Calculated properties

Crystal & Space group & System & Functional & ¹³C Fermi contact term a [MHz] & Axial component b of the carbon-13 hyperfine tensor (A∥ = a + 2b) [MHz] & Voronoi spin population of the atom [electrons] & Atomic s spin population ρ$_{s}$ (PAW sphere) [electrons] & Local p-channel spin population (PAW-sphere projection) [electrons] \\
\hline
4H-SiC & P63mc & Mg on Si's site next to interstitial O, 4H polytype, charge -1, spin 1/2, on the quasi-cubic site of Si, about Cs symmetry, nucleus: C with 4 Si at 1.86 to 1.90 Å, 2.83 Å from the atom with the most spin, mean of 2 alike & HSE06 & 20.8 & 3.94 & 0.036 & 0.004 & 0.019 \\
cubic diamond (C) & - & substitutional Zr dopant (ZrC), charge +1, spin 1/2, about Cs symmetry, nucleus: C with 4 C at 1.48 to 1.57 Å, 3.28 Å from the atom with the most spin, mean of 2 alike & HSE06 & 11.5 & 0.80 & 0.006 & 0.002 & 0.003 \\